According to DFT-PBEsol, AlB4As5 (space group R3m) has a min. optical phonon freq. at Γ (imag. as negative) of 61.58 cm-1.